Calculated properties

[r2SCAN] CdZnS2 (No. 31): electrons per atom (filled shells, Cd 4d) = 10, band centre from the valence band top (filled shells, Cd 4d) = -7.70 eV, electrons per atom (filled shells, Zn 3d) = 10, band centre from the valence band top (filled shells, Zn 3d) = -6.12 eV, electrons per atom (filled shells, S 3p) = 5.2, band centre from the valence band top (filled shells, S 3p) = -2.32 eV
[r2SCAN] RuIrGaSi (No. 216): electrons per atom (filled shells, Ga 4p) = 2.1, band centre from the Fermi level (filled shells, Ga 4p) = -5.86 eV, electrons per atom (filled shells, Si 3p) = 2.5, band centre from the Fermi level (filled shells, Si 3p) = -6.00 eV
[r2SCAN+rVV10] selenium disulphide (SeS2) (No. 1): electrons per atom (filled shells, Se 4p) = 4.0, band centre from the valence band top (filled shells, Se 4p) = -2.90 eV, electrons per atom (filled shells, S 3p) = 4.1, band centre from the valence band top (filled shells, S 3p) = -3.54 eV
[r2SCAN+rVV10] C15H11BrN2O (P-1): electrons per atom (filled shells, N 2p) = 3.7, band centre from the valence band top (filled shells, N 2p) = -4.89 eV, electrons per atom (filled shells, Br 4p) = 5.0, band centre from the valence band top (filled shells, Br 4p) = -2.35 eV
[r2SCAN] Pt6Cu5 (No. 1): electrons per atom (filled shells, Pt 5d) = 9.0, band centre from the Fermi level (filled shells, Pt 5d) = -3.35 eV, electrons per atom (filled shells, Cu 3d) = 9.8, band centre from the Fermi level (filled shells, Cu 3d) = -2.39 eV
[r2SCAN] Au5InSb (No. 123): electrons per atom (filled shells, Sb 5s) = 1.8, band centre from the Fermi level (filled shells, Sb 5s) = -9.43 eV, electrons per atom (filled shells, Sb 5p) = 3.5, band centre from the Fermi level (filled shells, Sb 5p) = -3.77 eV
[r2SCAN] SrMnRhO6 (No. 149): electrons per atom (filled shells, Mn 3d) = 4.8, band centre from the valence band top (filled shells, Mn 3d) = -3.48 eV, electrons per atom (filled shells, Rh 4d) = 6.5, band centre from the valence band top (filled shells, Rh 4d) = -4.74 eV, electrons per atom (filled shells, O 2p) = 4.8, band centre from the valence band top (filled shells, O 2p) = -2.98 eV
[r2SCAN+rVV10] HgZnTe2 (Pna21): electrons per atom (filled shells, Te 5p) = 4.9, band centre from the valence band top (filled shells, Te 5p) = -2.49 eV
[r2SCAN] YAu2Zn6 (No. 123): electrons per atom (filled shells, Y 4d) = 2.2, band centre from the Fermi level (filled shells, Y 4d) = -2.75 eV, electrons per atom (filled shells, Au 5d) = 9.7, band centre from the Fermi level (filled shells, Au 5d) = -5.17 eV, electrons per atom (filled shells, Zn 3d) = 10, band centre from the Fermi level (filled shells, Zn 3d) = -7.76 eV
[r2SCAN+rVV10] C6H6I2N2O (No. 2): electrons per atom (filled shells, C 2p) = 2.6, band centre from the valence band top (filled shells, C 2p) = -5.51 eV, electrons per atom (filled shells, H 1s) = 0.6, band centre from the valence band top (filled shells, H 1s) = -6.75 eV, electrons per atom (filled shells, O 2p) = 4.6, band centre from the valence band top (filled shells, O 2p) = -3.05 eV
[r2SCAN] YScW2N6 (No. 15): electrons per atom (filled shells, Y 4d) = 1.3, band centre from the valence band top (filled shells, Y 4d) = -2.61 eV, electrons per atom (filled shells, Sc 3d) = 1.3, band centre from the valence band top (filled shells, Sc 3d) = -2.32 eV, electrons per atom (filled shells, W 5d) = 3.5, band centre from the valence band top (filled shells, W 5d) = -3.73 eV
[r2SCAN] Nb12InAl3 (No. 47): electrons per atom (filled shells, Al 3p) = 2.2, band centre from the Fermi level (filled shells, Al 3p) = -2.50 eV
[r2SCAN] LiLu(CO3)2 (No. 148): electrons per atom (filled shells, O 2p) = 4.8, band centre from the valence band top (filled shells, O 2p) = -3.20 eV
[r2SCAN] La5In4Sn (No. 123): electrons per atom (filled shells, In 5p) = 1.9, band centre from the Fermi level (filled shells, In 5p) = -1.47 eV, electrons per atom (filled shells, Sn 5s) = 1.3, band centre from the Fermi level (filled shells, Sn 5s) = -7.08 eV, electrons per atom (filled shells, Sn 5p) = 2.7, band centre from the Fermi level (filled shells, Sn 5p) = -1.73 eV
[r2SCAN+rVV10] C24H32I6N4Pb (No. 2): electrons per atom (filled shells, Pb 6p) = 1.6, band centre from the valence band top (filled shells, Pb 6p) = -3.18 eV, electrons per atom (filled shells, C 2p) = 2.8, band centre from the valence band top (filled shells, C 2p) = -5.56 eV, electrons per atom (filled shells, I 5p) = 5.6, band centre from the valence band top (filled shells, I 5p) = -1.25 eV
[r2SCAN] Sr2RhPt3As4 (P-4m2): electrons per atom (filled shells, As 4p) = 3.7, band centre from the Fermi level (filled shells, As 4p) = -4.27 eV
[r2SCAN] Ba6Zn5In (No. 65): electrons per atom (filled shells, In 5p) = 3.2, band centre from the Fermi level (filled shells, In 5p) = -0.89 eV
[r2SCAN] NaPbO(AsO4) (C2/c): electrons per atom (filled shells, Pb 6s) = 0.9, band centre from the valence band top (filled shells, Pb 6s) = -6.83 eV, electrons per atom (filled shells, Pb 6p) = 0.9, band centre from the valence band top (filled shells, Pb 6p) = -3.49 eV, electrons per atom (filled shells, As 4s) = 0.6, band centre from the valence band top (filled shells, As 4s) = -8.13 eV
[r2SCAN] Ba2MgNbO6 (No. 225): electrons per atom (filled shells, Ba 5p) = 5.9, band centre from the Fermi level (filled shells, Ba 5p) = -10.19 eV, electrons per atom (filled shells, Nb 4d) = 2.6, band centre from the Fermi level (filled shells, Nb 4d) = -3.13 eV, electrons per atom (filled shells, O 2p) = 5.1, band centre from the Fermi level (filled shells, O 2p) = -1.69 eV
[r2SCAN+rVV10] C5H4CdN10 (No. 2): electrons per atom (filled shells, H 1s) = 0.6, band centre from the valence band top (filled shells, H 1s) = -6.49 eV
[r2SCAN] CsRbAu2 (No. 38): electrons per atom (filled shells, Cs 5p) = 6.0, band centre from the valence band top (filled shells, Cs 5p) = -9.49 eV, electrons per atom (filled shells, Rb 4p) = 6.0, band centre from the valence band top (filled shells, Rb 4p) = -12.20 eV, electrons per atom (filled shells, Au 5d) = 9.9, band centre from the valence band top (filled shells, Au 5d) = -3.21 eV
[r2SCAN] LiSbP2O7 (No. 4): electrons per atom (filled shells, O 2p) = 5.0, band centre from the valence band top (filled shells, O 2p) = -3.59 eV
[r2SCAN+rVV10] indium monobismuthide (InBi) (No. 176): electrons per atom (filled shells, In 5s) = 1.3, band centre from the Fermi level (filled shells, In 5s) = -4.77 eV, electrons per atom (filled shells, In 5p) = 1.7, electrons per atom (filled shells, Bi 6s) = 1.8, band centre from the Fermi level (filled shells, Bi 6s) = -10.75 eV, electrons per atom (filled shells, Bi 6p) = 3.1
[r2SCAN] MgAu2Zn (No. 194): electrons per atom (filled shells, Au 5d) = 9.8, band centre from the Fermi level (filled shells, Au 5d) = -4.94 eV, electrons per atom (filled shells, Zn 3d) = 10, band centre from the Fermi level (filled shells, Zn 3d) = -7.58 eV
[r2SCAN+rVV10] BiGeTe3 (No. 12): electrons per atom (filled shells, Bi 6s) = 2.0, band centre from the Fermi level (filled shells, Bi 6s) = -10.99 eV, electrons per atom (filled shells, Bi 6p) = 2.6, electrons per atom (filled shells, Ge 4s) = 1.9, band centre from the Fermi level (filled shells, Ge 4s) = -7.14 eV, electrons per atom (filled shells, Ge 4p) = 2.2
[r2SCAN] V3NiP4 (Pm): electrons per atom (filled shells, V 3d) = 4.0, band centre from the Fermi level (filled shells, V 3d) = -2.22 eV, electrons per atom (filled shells, Ni 3d) = 8.8, band centre from the Fermi level (filled shells, Ni 3d) = -2.68 eV, electrons per atom (filled shells, P 3p) = 3.7, band centre from the Fermi level (filled shells, P 3p) = -4.23 eV
[r2SCAN] Gd3ReO8 (No. 14): electrons per atom (filled shells, O 2p) = 4.8, band centre from the valence band top (filled shells, O 2p) = -2.21 eV
[r2SCAN] TiTaFeRu (No. 99): electrons per atom (filled shells, Ti 3d) = 2.8, band centre from the Fermi level (filled shells, Ti 3d) = -2.39 eV, electrons per atom (filled shells, Ta 5d) = 3.9, band centre from the Fermi level (filled shells, Ta 5d) = -3.18 eV, electrons per atom (filled shells, Fe 3d) = 6.9, band centre from the Fermi level (filled shells, Fe 3d) = -2.17 eV
[r2SCAN] Sr2CaMoN4 (No. 31): electrons per atom (filled shells, Mo 4d) = 3.8, band centre from the valence band top (filled shells, Mo 4d) = -3.19 eV, electrons per atom (filled shells, N 2p) = 4.4, band centre from the valence band top (filled shells, N 2p) = -1.70 eV
[r2SCAN] MnNi12In3 (No. 123): electrons per atom (filled shells, Mn 3d) = 5.7, band centre from the Fermi level (filled shells, Mn 3d) = -2.55 eV, electrons per atom (filled shells, Ni 3d) = 8.9, band centre from the Fermi level (filled shells, Ni 3d) = -1.84 eV, electrons per atom (filled shells, In 5s) = 1.3, band centre from the Fermi level (filled shells, In 5s) = -6.72 eV
[r2SCAN+rVV10] Cs2NiWS4 (No. 70): electrons per atom (filled shells, Cs 5p) = 6.0, band centre from the valence band top (filled shells, Cs 5p) = -8.93 eV, electrons per atom (filled shells, Ni 3d) = 8.8, band centre from the valence band top (filled shells, Ni 3d) = -1.31 eV, electrons per atom (filled shells, W 5d) = 4.8, electrons per atom (filled shells, S 3p) = 4.7
[r2SCAN] CaZnSiO4·H2O (Cc): electrons per atom (filled shells, Zn 3d) = 9.9, band centre from the valence band top (filled shells, Zn 3d) = -3.94 eV, electrons per atom (filled shells, H 1s) = 0.4, band centre from the valence band top (filled shells, H 1s) = -6.91 eV, electrons per atom (filled shells, Si 3p) = 0.9, band centre from the valence band top (filled shells, Si 3p) = -3.66 eV